hydrogen-occupied oxygen vacancy (one H) in a-In-Ga-Zn-O, metal atomic ratio In:Ga:Zn = 3:2:1, charge -1, with H bonded to Ga at 1.57 Å, In at 2.15 Å, and 2.62 Å from the nearest O; r2SCAN meta-GGA (remark: a learned potential made the glass; this method's wavenumbers just missed their lab check); ω_max of H (harmonic) 1864 cm-1; q_Bader(H) -0.42 e
H at an interstitial site in amorphous In-Zn oxide (In:Zn = 1:5 at. ratio), charge -1, with H bonded to Zn at 1.72 Å, Zn at 1.91 Å, and 2.48 Å from the nearest O; r2SCAN meta-GGA (remark: a learned potential made the glass; this method's wavenumbers just missed their lab check); ω_max of H (harmonic) 1317 cm-1; q_Bader(H) -0.46 e
H at an interstitial site in amorphous Ga-Zn oxide (Ga:Zn = 5:1 at. ratio), charge -1, with H bonded to Ga at 1.53 Å, and 2.41 Å from the nearest O; r2SCAN meta-GGA (remark: a learned potential made the glass; this method's wavenumbers just missed their lab check); ω_max of H (harmonic) 2059 cm-1; q_Bader(H) -0.36 e
hydrogen-occupied oxygen vacancy (one H) in a-In-Ga-Zn-O, metal atomic ratio In:Ga:Zn = 1:2:1, charge -1, with H bonded to Zn at 1.69 Å, Zn at 1.71 Å, and 2.89 Å from the nearest O; r2SCAN meta-GGA (remark: a learned potential made the glass; this method's wavenumbers just missed their lab check); ω_max of H (harmonic) 1460 cm-1; q_Bader(H) -0.46 e
amorphous InGaZnO4 containing an H_i defect, charge -1, with H bonded to In at 1.81 Å, In at 2.02 Å, and 2.61 Å from the nearest O; r2SCAN meta-GGA (remark: a learned potential made the glass; this method's wavenumbers just missed their lab check); ω_max of H (harmonic) 1538 cm-1; q_Bader(H) -0.44 e
an O vacancy holding one H in amorphous In-Ga-Zn oxide (In:Ga:Zn = 1:3:6), charge +1, with H bonded to Zn at 1.69 Å, Zn at 1.69 Å, and 2.63 Å from the nearest O; r2SCAN meta-GGA (remark: a learned potential made the glass; this method's wavenumbers just missed their lab check); ω_max of H (harmonic) 1512 cm-1; q_Bader(H) -0.44 e
hydrogen-occupied oxygen vacancy (one H) in a-In-Ga-Zn-O, metal atomic ratio In:Ga:Zn = 2:1:2, charge +1, with H bonded to Ga at 1.60 Å, In at 2.16 Å, and 2.75 Å from the nearest O; r2SCAN meta-GGA (remark: a learned potential made the glass; this method's wavenumbers just missed their lab check); ω_max of H (harmonic) 1703 cm-1; q_Bader(H) -0.44 e
H at an interstitial site in amorphous Ga-Zn oxide (Ga:Zn = 1:5 at. ratio), charge -1, with H bonded to Zn at 1.64 Å, Zn at 1.72 Å, and 2.30 Å from the nearest O; r2SCAN meta-GGA (remark: a learned potential made the glass; this method's wavenumbers just missed their lab check); ω_max of H (harmonic) 1487 cm-1; q_Bader(H) -0.37 e